Simulation summary

Nb$_3$TeCl$_7$ (space group P$\bar{3}$m1) by r²SCAN + SOC (remark: The undoped crystal's own electrons and holes change the coefficient by 10 μV/K or more up to 10¹⁸ per cm³ at 600 K and up to 10²⁰ at 900 K, and the second set's often at heavier doping and lower temperature too. Those values, of which some even have their sign reversed, hang on the gap, and on giving electrons and holes the same relaxation time. r2SCAN usually makes a gap too narrow. HSE06 gives these bands a gap of 1.57 eV; The holes are so heavy that they may hop rather than move in bands, which the calculation assumes) => σ/τ at zero doping and T = 600 K 0.0017 ×10¹⁸ per Ω m s, σ/τ at zero doping and T = 900 K 0.034 ×10¹⁸ per Ω m s
Cu$_2$MgSnTe$_4$ (space group I$\bar{4}$) by r²SCAN + SOC (remark: The undoped crystal's own electrons and holes change the coefficient by 10 μV/K or more up to 10¹⁹ per cm³ at 300 K, up to 10²⁰ at 600 K and up to 10²⁰ at 900 K, and the second set's often at heavier doping and lower temperature too. Those values, of which some even have their sign reversed, hang on the gap, and on giving electrons and holes the same relaxation time. r2SCAN usually makes a gap too narrow. HSE06 gives these bands a gap of 0.54 eV) => σ/τ at zero doping and T = 300 K 0.32 ×10¹⁸ per Ω m s, σ/τ at zero doping and T = 600 K 1.9 ×10¹⁸ per Ω m s, σ/τ at zero doping and T = 900 K 4.3 ×10¹⁸ per Ω m s
Mg$_2$TeSe (space group R3m) by r²SCAN+rVV10 and r²SCAN => mean LO phonon frequency ω$_{LO}$ 39 meV
FeSc$_2$SnO$_6$ (space group P1), at 300 K by r²SCAN+U => force from third-order IFCs as % of that from second-order IFCs at classical thermal displacements 16, 4ph percentage of the scattering rate of heat-carrying modes 4, percent of lattice heat conduction due to interband phonon tunneling 4
Ti$_3$Rh$_5$ (space group Pbam), at 600 K by DFT-r2SCAN => 50% thermal conductivity accumulation frequency 76 cm^-1, 90% thermal conductivity accumulation frequency 176 cm^-1
Li$_2$NbO$_3$ (space group C2/m) by DFT-r2SCAN => centre of the most intense infrared absorption band 254 cm^-1, IR intensity of the most intense mode 540 km/mol, summed IR intensity ΣI_IR 4857 km/mol, highest polar LO phonon frequency 763 cm^-1
CaLaGaO$_4$ (space group Pnma) by DFT-r2SCAN => Froehlich coupling parameter of the electron polaron 2.13, electron polaron stabilization energy 137 meV, polaronic electron mass 0.73 m₀, mean LO phonon frequency ω$_{LO}$ 63 meV
calcium hexafluorotitanate (space group Fm$\bar{3}$m), hole transport by r²SCAN + SOC (remark: The holes are so heavy that they may hop rather than move in bands, which the calculation assumes) => Seebeck coefficient at 900 K and a carrier concentration of 1e+18 cm⁻³ 907 uV/K, Seebeck coefficient at 900 K and a carrier concentration of 1e+19 cm⁻³ 709 uV/K, Seebeck coefficient at 900 K and a carrier concentration of 1e+20 cm⁻³ 510 uV/K, Seebeck coefficient at 900 K and a carrier concentration of 1e+21 cm⁻³ 311 uV/K